Calculated properties

## step Si2H6* + Cl* → SiH3SiH2* + HCl* on CoSi2(111) with Si termination
harmonic transition-state theory on r2SCAN+rVV10//rev-vdW-DF2 results
remark: the same calculation in rev-vdW-DF2 missed its lab check on barriers; an adsorbed state has a lower form, perhaps behind a barrier; a lower minimum lies just before the saddle; DFT didn't follow the whole path
log10 of the forward reaction rate per site in s⁻¹ at unit coverages and 200 °C: 5.0
log10 of the forward reaction rate per site in s⁻¹ at unit coverages and 300 °C: 6.2
log10 of the forward reaction rate per site in s⁻¹ at unit coverages and 400 °C: 7.0

## H2(a) → 2 H(a) over Co(0001)
rev-vdW-DF2 results
remark: a stray imaginary mode, so a lower structure may lie near; it probably has a faster way to split; DFT didn't follow the whole path
TS bond distance of the cleaving H–H bond: 0.76 Å
ν‡ (magnitude of the imaginary frequency, fixed slab): 211 1/cm
net atomic Bader charges summed over the adsorbate in the transition state: -0.01 e
E_ZPE(TS) − E_ZPE(IS): -0.06 eV

## one Cl atom filling a single Sc vacancy 4.9 Å beneath the Al/Sc-terminated (111) facet of Al3Sc, Cl shifts off the site during geometry optimization
RPBE on rescaled rev-vdW-DF2 geometries results
remark: the same calculation in rev-vdW-DF2 missed its lab check on pure metals
incorporation energy of Cl in place of Sc (Cl supplied by gaseous HCl minus ½ H2, displaced atom going to crystalline Sc): 4.54 eV

## amorphous InGaZnO4 quenched at 3 K/ps, O atom (bonded to 2 In, 1 Ga and 1 Zn; 3.19 Å from the defect) at interstitial H (charge +1; as a hydroxyl; nearest metals Ga at 2.3 Å, Ga at 2.4 Å, In at 2.6 Å, Ga at 3.0 Å and Ga at 3.0 Å)
HSE06 on r2SCAN geometries results
remark: such values missed their lab check; a learned potential made the glass
¹⁷O quadrupole coupling constant (C_Q): 3.10 MHz

## alpha-Al2O3 (R-3c), S on O's site, net spin 0 μB at charge +2 and 1 μB at charge +1
HSE06 + one-dimensional multiphonon theory results
remark: one charge is never the lowest (negative U); a lower electronic state was found; one vibration describes it poorly; other routes probably dominate; such values missed their lab check badly, and real capture can be far faster
direct NMP electron capture cross section, 300 K, charge state +2: 5.6e-22 cm²
direct NMP electron capture cross section, 150 K, charge state +2: 6.2e-22 cm²
direct NMP electron capture cross section, 450 K, charge state +2: 1.2e-21 cm²
nonradiative electron capture coefficient at 300 K, direct multiphonon emission, for a center initially in charge state +2: 1.1e-14 cm³/s
E_σ for electron capture near 300 K, initial charge state q = +2: 0.02 eV

## hexagonal La2O3 (P-3m1), Ru on La's site
HSE06 results
nearest-neighbour Ru–O distance, charge state +5: 1.88 Å
distance of the Ru atom from the lattice site, charge +5: 0.55 Å
nearest-neighbour Ru–O distance, charge state +3: 1.75 Å
distance of the Ru atom from the lattice site, charge +3: 0.47 Å
nearest-neighbour Ru–O distance, charge state +2: 1.99 Å
distance of the Ru atom from the lattice site, charge +2: 0.26 Å

## non-crystalline Si3N4 with 4.3 surface NH2 and 4.3 surface NH per square nanometer, reaction N-H* + HfCp(NMe2)3 → N-Hf(C5H5)(NMe2)2* + HNMe2 (HfCp(NMe2)3 = (cyclopentadienyl)tris(dimethylamido)hafnium) at a full inhibitor layer of acetylacetone (enol) (bound by Hacac + NH2* → C5H7O2* + NH3; 3.4 per nm²), surface cell area 1.16 nm², p = 10 Pa
transition-state theory on rev-vdW-DF2//r2SCAN+rVV10 results
remark: not checked against measurements; from a constrained structure, not a true saddle; its edge-sharing tetrahedra may be unusually reactive; one patch of a glass that a learned potential made; the final products' energy is unknown; the slab has a lower form; with estimated vibrations
log10 of the net rate per site in s⁻¹ at 150 °C, for this reaction in the absence of competing ones: -92.0
log10 of the net rate per site in s⁻¹ at 250 °C, for this reaction in the absence of competing ones: -75.3
log10 of the net rate per site in s⁻¹ at 350 °C, for this reaction in the absence of competing ones: -63.9

## Ir (Fm-3m), interstitial He, most stable site, He next to 4 Ir
r2SCAN results
remark: rough, from a coarse k-mesh
relaxation volume ΔV_rel: 7.6 Å^3